Computed values

1. Sm3Co2Ge3 (Cmcm, No. 63): DFT-r2SCAN bulk modulus B0 89 GPa
2. calcium-ferrite-type CaGa2O4 (Pnma): DFT-r2SCAN bulk modulus B0 190 GPa
3. clinohedrite (CaZnSiO4·H2O): r2SCAN+rVV10 bulk modulus B0 100 GPa
4. V3O5 (P-1, No. 2): r2SCAN+U bulk modulus B0 211 GPa [lab value: V3O5 (P2/c): bulk modulus 269 GPa (single crystal, isothermal, linear PV fit, diamond anvil cell XRD)]
5. KCu2VS4 (Ama2, No. 40): DFT-r2SCAN bulk modulus B0 26 GPa
6. Pb2MoO5 (C2/m): DFT-r2SCAN bulk modulus B0 35 GPa
7. GaAlTe3 (Cc, No. 9): r2SCAN+rVV10 bulk modulus B0 31 GPa
8. Hf3Si2 (P4/mbm, No. 127): DFT-r2SCAN bulk modulus B0 150 GPa
9. D022 TaAl3 (I4/mmm): DFT-r2SCAN bulk modulus B0 143 GPa
10. ScNi2Si3 (I4/mmm, No. 139): DFT-r2SCAN bulk modulus B0 151 GPa
11. Ca2NCl (R-3m, No. 166): DFT-r2SCAN bulk modulus B0 65 GPa
12. CsMo3Se3 (P63/m): DFT-r2SCAN bulk modulus B0 31 GPa
13. Ca4P6O19 (P-1, No. 2): DFT-r2SCAN bulk modulus B0 69 GPa
14. Th3Co2Tl2 (Cmmm): DFT-r2SCAN bulk modulus B0 89 GPa
15. La2FeGa10 (I4/mmm): DFT-r2SCAN bulk modulus B0 78 GPa
16. BaSrMgTeO6 (P4/nmm, No. 129): DFT-r2SCAN bulk modulus B0 130 GPa